Simulation summary

r²SCAN+rVV10 gives a free-standing (111) film of 5 cation layers cut from non-polar orthorhombic (Pbcn) HfO2 (indexed on a 4.9 × 5.7 × 5.2 Å cell, at -1.5% biaxial strain, bare) (remark: not checked against measurements; the film left that phase as it relaxed, and what it became depends on the search) an interlayer spacing between cation layers 1 and 2 (numbered from the surface, averaged over both faces) of 2.855 Å and an interlayer spacing between cation layers 2 and 3 (numbered from the surface, averaged over both faces) of 2.858 Å.